DFT results

ωB97M-V/C-PCM//B3LYP-D4 run on rupture of the Si–N linkage of Si(NHSiH₃)₂(OH)-NHSiH₃, a molecular model of silicon nitride, by HF together with acetic acid in aqueous medium, 3 further explicit waters, etchant at 1 mol/L, its parts already together, an alternative to the lowest path found, associative path (remark: this method missed its lab check; ωB97M-V's Si-N barriers are far below those from measured etch rates) finished: Gibbs energy barrier at 25 °C (largest rise from the reactants or any minimum reached first) = 44.8 kJ/mol
r2SCAN+rVV10 run on single molybdenum adatom on Cu(111) whose surface layer is a quarter Mg (remark: the added element's arrangement is assumed) finished: distance to the nearest Cu atom (at the easiest hop's saddle) = 2.43 Å, height above the clean surface's outermost atom (at the easiest hop's saddle) = 1.57 Å, Bader charge (at the easiest hop's saddle) = -0.04 e, magnitude of its Hirshfeld spin moment (at the easiest hop's saddle) = 4.35 μB